Computed values

hybrid DFT (HSE06) run on MgCd2SeSTe [Cm], +3% biaxial strain in the (001) plane finished: longest Mg–neighbour distance in the first coordination sphere = 2.788 Å, out-of-plane strain normal to (001) = -3.577 %
DFT-LDA run on Cd₅Cu [#47], on the lattice of Ag5Cu finished: density of electronic states g(E) within roughly 0.2 eV on either side of the Fermi level = 0.300 states/eV per atom